First-principles data

SrCoSO2 (P4/mmm)
functional: PET-OMat-S (machine-learned potential)
volume: 15.1 Å³ per atom

TiTa (Cmmm), -1.2% uniaxial strain along [100]
functional: CHGNet 0.3.0 (machine-learned potential)
volume: 17.6 Å³ per atom

ZrNbN2 (I41/amd), under biaxial strain of +1% in the (001) plane
functional: DFT (LDA)
volume: 11.1 Å³ per atom

Li4Fe2OF8 (Cc)
functional: PBE+U
volume: 10.5 Å³ per atom

Cd4SSe2Te (P3m1)
functional: DFT (PBEsol)
volume: 28.8 Å³ per atom

TaNbO5 (P2/m), under biaxial strain of +1.2% in the (001) plane
functional: DFT (r2SCAN)
volume: 17.6 Å³ per atom

MgZnSn2O6 (R3)
functional: DFT (PBEsol)
volume: 11.4 Å³ per atom

Fe4Co3Pd (P4/mmm)
functional: MACE-MPA-0 (machine-learned potential)
volume: 12.3 Å³ per atom